First-principles data

Crystal  Symmetry  System  Theory  Work function Φ [eV]
MoP  P-6m2  (11-20) surface, 6.5 Å film  DFT-PBE  4.6